Q: What does MS-B86bl give for hexagonal Hf6Bi2As (P-62m, no. 189) (remark: doubtful: it includes the strain energy of another functional's geometry)?
A: The ΔH_f is -0.39 eV atom⁻¹.

Q: What does SevenNet-l3i5 (machine-learned potential) give for orthorhombic Sr2RhZn (Amm2, no. 38) (remark: without LO-TO splitting)?
A: The highest Γ-point phonon frequency is 206 1/cm.

Task: estimate the WC result for Zr2MoSb (P4/mmm).
Answer: electronic density of states near the Fermi level (within about 0.2 eV) 0.693 states/eV per atom and mean Fermi velocity ⟨v_F⟩ 4.112 10⁵ m/s

Task: estimate the OFR2 result for CrC2 (P6/mmm) (on the lattice of CrB2).
Answer: magnetic moment 0.79 Bohr magnetons per atom

Task: estimate the HSE06 result for monoclinic B2PAs (Cm, no. 8).
Answer: calculated band gap 1.73 eV

Q: What does BLYP give for Cr5Si (Cmmm)?
A: The electronic density of states near the Fermi level (within about 0.2 eV) is 0.469 states/eV per atom.

Task: estimate the MACE-MPA-0 (machine-learned potential) result for trigonal Nb4CoPtAl6 (P-3m1, no. 164) (biaxial ε_∥ = -2.4%, (0001) plane).
Answer: V/N 15.1 Å3/atom

Task: estimate the LDA result for hexagonal Hf4RuAlC2 (P-6m2, no. 187).
Answer: electronic density of states near the Fermi level (within about 0.2 eV) 0.535 states/eV per atom